Calculated properties

## LiInO2 (lithium indium oxide) (space group R-3m), (11-20) slab, 6.4 Å thick film
LDA results
E_vac − E_VBM: 5.9 eV

## AlIn5As6 (space group Cm), (010) surface, 6.4 Å film
PBE results
E_vac − E_VBM: 4.9 eV

## HfSSe, neutral Se-on-S antisite defect in a sheet, simulation box of 36 atoms
SCAN results
E_vac − E_VBM: 6.1 eV

## InAlP2 (space group P-4m2), (100) slab, 14.0 Å thick film
optB86b-vdW results
E_vac − E_VBM: 5.4 eV

## Au2O3 (auric oxide) (space group Fdd2), (010) slab, 6.4 Å thick film
PBEsol results
E_vac − E_VBM: 6.5 eV

## Cd2HgTe3 (space group I-4m2), (100) slab, 4.7 Å thick film
WC results
E_vac − E_VBM: 5.3 eV

## HfSiO4 (space group I41/amd), (110) surface, 9.4 Å film
r2SCAN results
E_vac − E_VBM: 8.3 eV

## Cd2HgSeTe2 (space group P3m1), (11-20) surface, 4.5 Å film
SCAN results
E_vac − E_VBM: 5.5 eV

## Cd2SnO4, (010) film, about 10 Å thick
PBEsol results
E_vac − E_VBM: 6.0 eV

## InGaSe2 (space group Pmn2_1), two-dimensional (2D) nanosheet, 2-layer
PBE+D3(BJ) results
E_vac − E_VBM: 5.6 eV

## CO2 (carbon dioxide) (space group P3_121), (0001) slab, 7.7 Å thick film
PBE results
E_vac − E_VBM: 9.3 eV

## Ga3ScAl2N6 (space group P31m), (10-10) slab, 4.8 Å thick film
PBE results
E_vac − E_VBM: 5.6 eV

## CaSO4 (calcium sulphate) (space group F-43m), (110) slab, 9.0 Å thick film
HSE06@PBE results
E_vac − E_VBM: 8.0 eV

## Ge2Sb2Se5 (space group P-3m1), two-dimensional (2D) nanosheet, 2-layer
rev-vdW-DF2 results
E_vac − E_VBM: 5.1 eV

## CsNiCl3 (space group P63/mmc), (11-20) surface, 7.1 Å film
vdW-DF2 results
E_vac − E_VBM: 5.5 eV

## K4SeTe (space group R-3m), (11-20) slab, 8.3 Å thick film
PBE results
E_vac − E_VBM: 3.8 eV